DFT results

crystal	symmetry	system	method	surface energy [J m⁻²]
Sc2ZrO	P63/mmc	(10-11) surface, ending in half a plane of O over Zr	DFT (r2SCAN)	1.41
Sb1 Sc2 Se1(001) surface	Pmmn, orthorhombic	outermost layer Se, subsurface 2 Sc	DFT (r2SCAN)	0.75